Simulation summary

Compound & Space group & Case & Functional & Result \\
\hline
ordered Al0.5In0.5N & Cm, monoclinic & +0.75% biaxial strain in the (001) plane & DFT-r2SCAN & maximum distance from In to its first-shell neighbors 2.188 angstrom \\
SnGe2Te3 & P-3m1 & +2% biaxial strain in the (0001) plane & DFT-r2SCAN & average volume per atom 29.1 A^3/atom \\